## CaAg4Al8Si (space group No. 99), point defect Si(Ag)^{0} (site 2 of 4), 28-atom cell, μ_i = μ_i(pure element)
SevenNet-0 (machine-learned potential) results
ΔE_f: 0.15 eV

## In3Se2 (space group No. 166), point defect Ar(i)^{0}, 35-atom supercell, In-rich conditions
r2SCAN results
ΔE_f: 1.83 eV

## Al2Te2ClI (space group No. 8), point defect V(Te)^{0} (site 2 of 2), 36-atom cell, μ_i = μ_i(pure element)
MS0 results
remark: doubtful: it includes the strain energy of another functional's geometry
ΔE_f: 2.55 eV

## stillwellite-type lead borophosphate, point defect H(i)^{0}, 24-atom cell, μ_i = μ_i(pure element)
MACE-MPA-0 (machine-learned potential) results
ΔE_f: -0.22 eV

## ilmenite-type CoMnO3, point defect V(Mn)^{0}, 40-atom cell, μ_i = μ_i(pure element)
r2SCAN results
ΔE_f: 6.26 eV

## Ca4AuZn (space group No. 123), point defect Ar(i)^{0}, 24-atom cell, μ_i = μ_i(pure element)
PBEsol results
ΔE_f: 2.53 eV

## Sr3Pt4Al4 (space group No. 121), point defect Pt(Al)^{0}, 33-atom cell, μ_i = μ_i(pure element)
r2SCAN results
ΔE_f: 0.44 eV

## Cu3Au-type MnPd3, point defect V(Mn)^{0}, 32-atom supercell, Mn-rich conditions
HSE06 results
remark: doubtful: it includes the strain energy of another functional's geometry
ΔE_f: 3.00 eV

## TiNbWRu (space group Pmmm), neutral W-on-Nb antisite, 32-atom cell, from the pure elements
HSE06 results
remark: doubtful: it includes the strain energy of another functional's geometry
ΔE_f: 0.36 eV

## Ca2Pt4ZnSn3 (space group No. 115), point defect Zn(i)^{0}, 30-atom cell, μ_i = μ_i(pure element)
AM05 results
remark: doubtful: it includes the strain energy of another functional's geometry
ΔE_f: 0.86 eV

## SnSi2Ge3 (space group No. 25), point defect Ge(Sn)^{0} (site 1 of 2), 24-atom cell, μ_i = μ_i(pure element)
r2SCAN results
ΔE_f: -0.28 eV

## TaW3SSe7 (space group No. 6), point defect Se(i)^{0}, 24-atom cell, μ_i = μ_i(pure element)
vdW-DF2 results
remark: doubtful: it includes the strain energy of another functional's geometry
ΔE_f: 4.51 eV